hexagonal InRhMg2 (space group P6_3/mmc) by DFT (r2SCAN) => formation enthalpy -0.40 eV atom⁻¹